Calculated properties

Within r2SCAN on r2SCAN+rVV10 geometries, an O atom (bonded to Ru, and to Hf of the surface) of intact adsorbed RuO4 on fluorinated monoclinic HfO2(001), with 7.6 bridging F per nm² (coverage 0.95 per nm²) (remark: one of several forms of this termination; the surface is metastable, as it has a lower form) is found to have a ground-state partial charge on O from Bader analysis of -0.72 e.
A vanadium-for-La substitution in hexagonal lanthanum oxide (charge +2, atom: O with 1 V at 1.74 Å and 3 La at 2.48 Å, 1.7 Å from the defect) was studied in r²SCAN, where its ground-state q$_{Bader}$(O) equals -1.17 e and its change in O Bader charge relative to the perfect crystal equals 0.19 e.
Within r2SCAN on r2SCAN+rVV10 geometries, an O atom (in CHFeO2; bonded to C and Fe; accepting an H bond from O; one of 2 alike) of the adsorbed product of the step O-Fe(C5H5)* + HCOOH → O-Fe(O2CH)* + CpH (earlier: FeCp2 binds at O-H and loses Cp as CpH) on (101) surface of α-cristobalite SiO$_2$ with a single-silanol density of 4.9 nm⁻² (surface concentration Γ = 0.61 nm⁻²) (remark: the product may have lower forms; less sure, as electrons probably drifted into a level that the hole pulls down) is found to have a Bader charge on O in the core-hole state, including the charge of the hole of -0.72 e and an increase in the adsorbate's Bader electron population with the core hole (an overestimate of the charge transfer) of 0.17.
Within r²SCAN, the Si-Y pair ($\mathrm{Si_{Zr}}$–$\mathrm{Y_{Zr}}$) in monoclinic zirconia (space group P2$_1$/c) (charge -1, atom: O with 1 Si at 1.64 Å, 1 Zr at 2.25 Å and 1 Y at 2.35 Å, 1.6 Å from the defect) is found to have a ground-state q$_{Bader}$(O) of -1.51 e and a change in O Bader charge relative to the perfect crystal of -0.21 e.
Within r²SCAN, the In-Zr pair ($\mathrm{In_{Ga}}$–$\mathrm{Zr_{Ga}}$) in β-gallium oxide (space group C2/m) (charge +1, on the Ga site with 6 O at 1.94 to 2.07 Å, atom: O with 2 Ga at 1.88 to 2.12 Å, 1 Zr at 2.13 Å and 1 In at 2.23 Å, 2.1 Å from the defect) is found to have a ground-state q$_{Bader}$(O) of -1.34 e and a change in O Bader charge relative to the perfect crystal of -0.03 e.
Within r2SCAN on r2SCAN+rVV10 geometries, an O atom (in C4H11O3Ti; bonded to C and Ti) of the adsorbed product of the step O-Ti(OEt)3* + H2O → O-Ti(OH)(OEt)2* + EtOH (earlier: Ti(OEt)4 monomer binds at O-H and loses OEt as EtOH) on hydroxylated anatase TiO2(001), with 4.7 terminal OH per nm² (coverage 0.78 per nm²) (remark: the real surface's full reconstruction is left out; the product may have lower forms) is found to have a ground-state partial charge on O from Bader analysis of -1.11 e, a Bader charge on O in the core-hole state, including the charge of the hole of -0.68 e and an increase in the adsorbate's Bader electron population with the core hole (an overestimate of the charge transfer) of 0.27.